Simulation summary

r2SCAN+rVV10 gives AlSnTe3 in P-31m (-2% biaxial strain in the (0001) plane) a lowest zone-center optical phonon frequency (negative if imaginary) of 29.05 cm-1.
HSE06 predicts that tetragonal TiMo$_{7}$ in P4/mmm, #123 has a lowest zone-center optical phonon frequency (negative if imaginary) of 155.2 cm-1.
PBEsol gives tetragonal vanadium phosphide in I4$_{1}$md, #109 (using the WP cell parameters) a lowest zone-center optical phonon frequency (negative if imaginary) of 204.3 cm-1.
PET-MAD-S 1.6+D3(BJ) (machine-learned potential) gives Ga3Al4Sb7 in I-4m2 a lowest zone-center optical phonon frequency (negative if imaginary) of 35.41 cm-1, a mean κ$_{lat}$ (T = 300 K) of 30.65 W/(m K), a 300 K lattice thermal conductivity (LTC) transverse to the c axis of 34.66 W/(m K) and a lattice thermal conductivity (κ$_{xx}$ + κ$_{yy}$ + κ$_{zz}$)/3 at room temperature with one isotope per element of 31.16 W/(m K).
MACE-MPA-0 (machine-learned potential) gives trigonal CsGaCdBr$_{6}$ in P312, #149 a lowest zone-center optical phonon frequency (negative if imaginary) of 26.78 cm-1.
PBEsol gives tetragonal KLiZnTe$_{2}$ in I-4m2, #119 a lowest zone-center optical phonon frequency (negative if imaginary) of 71.06 cm-1, a ⟨ε$_{∞}$⟩ of 6.399 and a mean long-wavelength refractive index of 2.530.
LDA predicts that PbSn5S6 in C2/m has a lowest zone-center optical phonon frequency (negative if imaginary) of -51.48 cm-1.
r2SCAN predicts that tetragonal BaMn$_{2}$Bi$_{2}$ in I4/mmm, #139 (at 2 gigapascals) has a lowest zone-center optical phonon frequency (negative if imaginary) of 59.32 cm-1.
SevenNet-l3i5 (machine-learned potential) gives hexagonal NbNi$_{6}$Ge in P-6m2, #187 a lowest zone-center optical phonon frequency (negative if imaginary) of 96.62 cm-1.
HSE06 predicts that In4AlP4Sb in Imm2 (+1.5% uniaxial strain along [010]) has a lowest zone-center optical phonon frequency (negative if imaginary) of 42.19 cm-1.
PBEsol gives orthorhombic Mn$_{7}$S$_{3}$Te$_{4}$ in Imm2, #44 (using the Zn$_{7}$S$_{3}$Te$_{4}$ cell parameters) a lowest zone-center optical phonon frequency (negative if imaginary) of 25.30 cm-1.
HSEsol gives hexagonal iron diboride in P6$_{3}$/mmc, #194 a lowest zone-center optical phonon frequency (negative if imaginary) of 284.5 cm-1.
PBEsol predicts that rhombohedral Y$_{2}$Pt$_{3}$Si in R-3m, #166 has a lowest zone-center optical phonon frequency (negative if imaginary) of 66.24 cm-1, a phonon contribution to the basal-plane electrical resistivity at room temperature of 29.76 μΩ-cm, a phonon-limited resistivity along the c axis at room temperature of 10.49 μΩ-cm, a λ$_{e}$-ph of 0.313 and an electron MFP at room temperature of 8.853 nm.
PBEsol predicts that hexagonal Mg$_{3}$AuGa$_{3}$Ge$_{2}$ in P-62m, #189 has a lowest zone-center optical phonon frequency (negative if imaginary) of 60.41 cm-1, a phonon contribution to the basal-plane electrical resistivity at room temperature of 25.06 μΩ-cm, a phonon-limited resistivity along the c axis at room temperature of 17.55 μΩ-cm, a λ$_{e}$-ph of 0.509 and an electron MFP at room temperature of 8.164 nm.
r2SCAN predicts that monoclinic CsRbAl$_{2}$S$_{4}$ in C2, #5 (-1% [010] uniaxial strain) has a lowest zone-center optical phonon frequency (negative if imaginary) of 35.51 cm-1, a ⟨ε$_{∞}$⟩ of 3.248 and a mean long-wavelength refractive index of 1.802.
r2SCAN gives orthorhombic dicobalt carbide in Pnnm, #58 (uniaxial [100] strain of +2.4%, laterally clamped) a lowest zone-center optical phonon frequency (negative if imaginary) of 121.1 cm-1.